Computed values

HfTiPtSe6 (P3m1)
functional: LDA
calculated band gap: 0.00 eV

Hf₂Ta₃WC₆ (P-3m1)
functional: MS1
volume: 11.3 Å³ per atom

PdGaO₂ (R-3m)
functional: r²SCAN
volume: 11.3 Å³ per atom

La4GePTe2 (P2/m)
functional: r2SCAN+D3(BJ)+SOC
volume: 31.4 Å³ per atom

Ba3Sc2Cu2O5S2 (I4/mmm), -1.5% uniaxial strain along [001]
functional: r2SCAN+D3(BJ)-ATM
static permittivity: 20.8

ZrRuNiZn (Pmmm)
functional: HISS
density of states within about 0.2 eV of the Fermi level: 0.190 states/eV per atom
mean Fermi velocity: 5.312 10⁵ m/s

ordered Mg₀.₅Hg₀.₂₅Zn₀.₂₅Se₀.₂₅Te₀.₇₅ (Cm)
functional: LDA
hole mass (harmonic mean over directions): 0.133 m_e

ordered Cd₀.₂₅Zn₀.₇₅Te (R3m), ε_[11-20] = +4.5%, uniaxial
functional: SevenNet-l3i5 (machine-learned potential)
energy relative to the unstrained cell: 8.710 meV/atom
uniaxial stress, positive in tension: 1.994 GPa

WNbS₂Se₂ (P-6m2)
functional: BEEF-vdW
energy of formation: -0.78 eV per atom

KRbSrCd2S4 (Cm)
functional: r2SCAN+D3(BJ)-ATM
mean electronic relative permittivity: 4.067
long-wavelength refractive index (mean over directions): 2.017

AgSr2LaSe4 (P2/m), on the lattice of NaSr2LaSe4
functional: HSE06
calculated smallest direct gap: 2.355 eV

Sc₄TiVPd₆ (C2/m)
functional: PBEsol
remark: doubtful: the cell and its end members may not have kept one structure
energy of mixing from Sc2TiPd3 and Sc2VPd3 in the Cmmm structure: -6.604 meV/atom